1. clean W(110), reaction Ru(tmm)(CO)3 → C7H5O3Ru* + H* (by C-H scission; Ru(tmm)(CO)3 = tricarbonyl(trimethylenemethane)ruthenium), supercell area 1.13 nm², p_gas = 10 Pa: transition-state theory on optB88-vdW//r2SCAN+rVV10 (remark: r2SCAN+rVV10 missed its lab check on sticking probabilities) log10(k_−1/s⁻¹) for the reverse step at 250 °C 4.5, log10 of the reaction probability at 250 °C 0.0